Simulation summary

Q: What does rev-vdW-DF2 give for chromium hexafluoride (#148) (pressurized to 6 GPa)?
A: The volume is 10.5 A^3/atom.

Q: What does r2SCAN meta-GGA give for GeIr4La2Si3 (#115) (under biaxial strain of -3.6% in the (001) plane, other dimensions fixed)?
A: The average nearest-neighbor distance ⟨dNN⟩ is 2.540 Å, the minimum first-shell distance around Si is 2.384 Å and the maximum distance from Si to its first-shell neighbors is 2.443 Å.

Q: What does r2SCAN meta-GGA give for cerium palladium rhodium boride (Ce2PdRh5B2) (#139)?
A: The average DOS within approximately ±0.2 eV of the Fermi level is 1.918 states/eV per atom, the spin polarization near EF is 92.44 % and the largest local magnetic moment (spin contribution) is 0.484 Bohr magnetons.

Task: estimate the HSE06 hybrid DFT result for magnesium zinc cadmium oxide (Mg4ZnCdO6) (#5) (uniaxial strain ε = +2% along [010]).
Answer: cell length a 5.279 Å, lattice parameter b 9.334 Å, length of lattice vector c 5.263 Å, ρ 5.042 g/cm3, average nearest-neighbor distance ⟨dNN⟩ 2.084 Å and minimum first-shell distance around Cd 2.270 Å

Task: estimate the r2SCAN meta-GGA result for the La-Lu-Mn-Al compound LaLuMn2Al6 (#225).
Answer: volume 18.8 A^3/atom

Q: What does SCAN give for calcium tungsten nitride (Ca3W2N6) (#139) ((001) biaxial strain, ε = +2%)?
A: The average DOS within approximately ±0.4 eV of the Fermi level is 0.079 states/eV per atom.

Task: estimate the r2SCAN meta-GGA result for Ti2CrRuN4 (P3m1).
Answer: average DOS within approximately ±0.2 eV of the Fermi level 0.615 states/eV per atom

Task: estimate the r2SCAN meta-GGA result for Nb3CrAl2C2 (P3m1).
Answer: average DOS within approximately ±0.2 eV of the Fermi level 0.393 states/eV per atom

Q: What does HLE17 give for GeSnTe2 (#123) (+3% [001]/[110] shear strain)?
A: The spectral reflectance at 589 nm is 68.73 %, the index of refraction n for 589 nm light is 4.001, the imaginary refractive index (589 nm) is 5.116, the index of refraction n for 193 nm light is 1.448 and the imaginary refractive index (193 nm) is 0.858.

Task: estimate the v2-sregTM result for NbV7B8 (C2).
Answer: calculated band gap 0.00 eV

Task: estimate the r2SCAN meta-GGA result for CSi5 (#155) ((0001) biaxial strain, ε = +0.5%).
Answer: volume 16.4 A^3/atom

Q: What does LAK give for silver manganese tungsten oxide (Ag2MnWO6) (#146)?
A: The magnetic moment is 0.30 μB/atom.